[r²SCAN] (001) CuSb3Ti2 surface [P-4m2]: WF = 4.52 eV
[r2SCAN+U] Ni2FeSbO6 [R3]: largest site-resolved magnetic moment = 3.97 Bohr magnetons, saturation magnetization = 0.00 T, energetic preference for ferromagnetism over the lowest-lying alternative ordering = -29 meV per magnetic atom
[r²SCAN] olivine-type ErGeNaO4: rigidity modulus = 52 GPa, elastic modulus (E) = 133 GPa
[G0W0 with the Bethe-Salpeter equation (from r2SCAN)] F2O3Te2 [P-1] (remark: estimated for the indirect exciton, with the direct one at 4.86 eV): calculated Eg^opt (G0W0+BSE) = 4.66 eV
[r²SCAN] distorted infinite-layer CaFeO2: calculated energy band gap = 1.07 eV
[r²SCAN] (10-1) B2Se7Tl2 surface [C2/c]: surface formation energy = 0.14 J/m2
[r²SCAN] IrO6Sr4 [R-3c] (remark: the magnetic order is undecided): total magnetic moment per atom = 0.09 Bohr magnetons per atom
[r²SCAN] NSnZr3 [Cmcm]: surface formation energy of the most favourable termination of the easiest face at the N-rich extreme = 1.45 J/m2, work function of the most stable termination of the lowest-energy surface in the N-rich limit = 3.83 eV
[r2SCAN+rVV10] Ba2SnTe3 [C2/c]: bulk elastic modulus = 32 GPa
[GGA-PBEsol] Sc2BiTe [Pbcm], (210) surface: surface formation energy = 0.80 J/m2
[r²SCAN] PdPt4 [I4/m] (remark: the magnetic order is undecided): largest site-resolved magnetic moment = 0.23 Bohr magnetons, saturation magnetization = 0.16 T, Fermi-level spin polarization magnitude = 8 %, energetic preference for ferromagnetism over the lowest-lying alternative ordering = 0.0 meV per magnetic atom
[r²SCAN] AsSbSe3 [P21/c]: enthalpy of formation = -0.20 eV atom⁻¹
[B3LYP] Ba7O32W8Y [C2]: D_calc = 6.25 g cm⁻³, signed distance to the hull of all other phases (positive above) = 48 meV per atom
[r2SCAN+rVV10] (001) La2O9Zr3 surface [C2/m] (remark: a learned potential puts a cut that couldn't be used 0.25 J/m² lower; the crystal distorts in a learned potential): semilocal EA = 2.85 eV, depth of the valence band maximum below the vacuum level in semilocal DFT = 6.72 eV
[r²SCAN] Gd2O2Te [I4/mmm], (001) surface (remark: may be polar): surface formation energy = 1.61 J/m2
[r²SCAN] AsBi2Pd3 [Cmc21]: total magnetic moment per atom = 0.00 Bohr magnetons per atom